First-principles data

According to HSE06, the F–F complex (F_O–Fᵢ) in monoclinic ZrO₂ (charge +1, spin 1/2, on the O site with 3 Zr at a mean 2.09 Å, about C1 symmetry, nucleus: Zr with 7 O at 2.06 to 2.27 Å, 2.16 Å from the atom with the most spin) (remark: the isotropic part lacks core polarization) has an axial hyperfine parameter b of ⁹¹Zr (defined by A∥ = a + 2b) of -0.54 MHz.